Task: estimate the rev-vdW-DF2 with HSE06 band edges result for the $\mathrm{Fe_{Al}}$ defect in α-aluminum fluoride in #167 (each chemical potential set to the energy per atom of the pure element) (remark: not checked against measurements).
Answer: formation energy for E$_F$ in the middle of the band gap 5.84 eV and equilibrium charge state for a mid-gap Fermi level 0.00 e